## reaction Pt(CH3)3(Cp)* → Pt(CH3)3* + (Cp)* on Si-terminated PtSi(011) (axes b < a < c) precovered with 5.7 I per nm², supercell area of 1.58 nm²
rev-vdW-DF2 results
remark: this method missed its lab check on clean surfaces' barriers; the surface itself rearranges; the layer rearranges into a higher form than its reference, and a lower one may exist; the clean surface's value is doubtful; it binds differently on the clean surface
ΔE_TS relative to the clean surface (gas-phase reference for both): 0.73 eV

## F⁻-induced Ge–Si bond scission in the SiGe model cluster GeH2(SiH3)-SiH3 in water, microsolvated by 4 extra waters, 1 mol/L etchant, direct reaction without forming an adduct, not the most favorable path found
r2SCAN-D4/SMD//B3LYP-D4 results
remark: this method missed its lab check; rough, as a constrained structure stands in for a saddle; ωB97M-V's barriers for Ge and SiGe are far above those from measured etch rates
overall free-energy barrier ΔG‡ (25 °C, largest climb from the reactants or any earlier minimum): 169.6 kJ/mol

## baddeleyite (zirconium dioxide), C_O defect, O site with Zr coordination number 4 and average bond distance 2.21 Å, supercell moment 1 μB for charge +1, 0 μB for charge 0, metastable atomic arrangement for charge +1
DD-r2SCAN results
remark: one charge is never the lowest (negative U); such values missed their lab check
structural relaxation energy of the q = +1 state from the atomic positions of the q = 0 state: 1.23 eV
dimensionless Huang–Rhys coupling constant S for the defect relaxing in charge state +1 from its charge 0 geometry: 33
1D effective phonon energy ħΩ, charge +1, +1/0 CCD: 33 meV
structural relaxation energy of the q = 0 state from the atomic positions of the q = +1 state: 1.17 eV
dimensionless Huang–Rhys coupling constant S for the defect relaxing in charge state 0 from its charge +1 geometry: 30
1D effective phonon energy ħΩ, charge 0, +1/0 CCD: 33 meV

## amorphous InGaO_x (In/Ga = 1/5), O atom (bonded to 1 In and 2 Ga; 3.73 Å from the defect) at an O vacancy with one H 2.2 Å away (charge -1; as H on metal; the missing O was bonded to 3 Ga; the metals nearest to the vacant site are Ga at 1.5 Å, Ga at 1.6 Å, Ga at 2.2 Å, In at 3.2 Å and Ga at 3.4 Å)
r2SCAN results
remark: such values missed their lab check; a learned potential made the glass; metals trap two of the electrons, and in HSE06 such forms are almost never as stable as charge +1
¹⁷O quadrupolar coupling constant C_Q: 6.74 MHz
η (EFG): 0.26

## reaction Co(acac)3* → Co(CH3C(O)CHC(CH2)O)(acac)2* + H* on Co/Si-terminated CoSi(100) precovered with 1.9 N(CH3)2 per nm², 1.56 nm² cell, acac: acetylacetonate
harmonic transition-state theory on r2SCAN+rVV10//rev-vdW-DF2 results
remark: the same calculation in rev-vdW-DF2 missed its lab check on clean surfaces' barriers; the energy of spin polarization is rev-vdW-DF2's; the slab's lower magnetic state isn't used; may be too fast, as any rise to the separated fragments isn't counted
base-10 logarithm of the forward reaction rate constant in s⁻¹ at 200 °C: 6.9
base-10 logarithm of the forward reaction rate constant in s⁻¹ at 300 °C: 8.0
base-10 logarithm of the forward reaction rate constant in s⁻¹ at 400 °C: 8.8

## aluminum nitride, Ga_Al-N_i pair, charge -3, C1 but nearly Cs symmetry, atom: the defect's N, with 5 Al as neighbours
r2SCAN results
Einstein frequency along the stiffest axis (all other atoms fixed): 805 cm^-1
Einstein-oscillator wavenumber ν̃_E for one atom vibrating along its second-stiffest axis in an otherwise rigid lattice: 616 cm^-1
Einstein wavenumber along the softest principal axis (all other atoms fixed): 588 cm^-1

## bare Rh(111), surface Rh atom (bonded to 9 Rh, and to Cl of the adsorbate; level with the adsorbate-free surface's top heavy atom; one of 6 alike) beside intact adsorbed MoOCl4, coverage 1.01 per nm²
r2SCAN on r2SCAN+rVV10 geometries results
remark: at best metastable, as a reacted form is lower
Bader atomic charge q(Rh) in the electronic ground state: 0.07 e
Bader charge of Rh with the core hole (hole charge included): -0.06 e
spread of initial-state Rh 3d5/2 binding-energy shifts over like sites (maximum minus minimum): 0.20 eV

## unsupported (001) slab of rutile GeO2 (space group P42/mnm) containing 10 cation layers, 2×2 supercell, 4 H2O adsorbed on each surface per 78 Å² cell
r2SCAN+rVV10 results
remark: this method missed its lab check
surface formation energy (mean of both faces, relative to the crystal and free H2O at 0 K): 0.66 J/m2
energy of adsorption on the initially bare film, per H2O (negative when energetically favoured): -2.301 eV

## amorphous In-Ga-Zn-O (In:Ga:Zn = 1:4:1), O atom (bonded to 3 Ga; 1.90 Å from the defect) at interstitial H (charge -1; as a hydroxyl; nearest metals Ga at 2.4 Å, Ga at 2.5 Å, Ga at 2.6 Å, Ga at 3.0 Å and In at 3.1 Å)
r2SCAN results
remark: such values missed their lab check; a learned potential made the glass; metals trap two of the electrons, and in HSE06 such forms are almost never as stable as charge +1
¹⁷O quadrupolar coupling constant C_Q: 4.15 MHz
η (EFG): 0.30

## HZO (P21), Pd_i defect, alloy with ordered site occupancies
G₀W₀@r2SCAN + r2SCAN relaxation energies results
remark: a lower state may be missing; less sure for a partly filled d or f shell; the host's gap may be too narrow; not converged with the cell's size; not checked against measurements
(2+/1+) charge transition level above the VBM: 2.46 eV
(1+/0) charge transition level above the VBM: 2.81 eV

## amorphous SiO2 surface with 4.1 OH groups per nm², band of the rock of SiH3 bonded to O (2 modes per cell) at the reacting site after the step O-H* + SiH3(NiPr2) → O-SiH3* + HNiPr2, 1.5 nm² surface cell
rev-vdW-DF2 results
remark: not checked against measurements; one small patch, and a learned potential made the glass; the product may have lower forms; less sure, as it couples to atoms that were held
out-of-plane IR intensity per cell: 79 km/mol

## cyclo[CH(SiCl2)CHCHCHCH] adsorbed on a Si/Ti-terminated C54-TiSi2(131) slab (axes a < b < c)
rev-vdW-DF2 results
remark: some starts fell apart, so it may be short-lived
net QTAIM charge on the adsorbate: -1.60 e
ΔΦ (after minus before adsorption) at one adsorbate per 1.11 nm²: 0.12 eV
highest adsorbate normal-mode frequency (harmonic approximation): 3115 cm^-1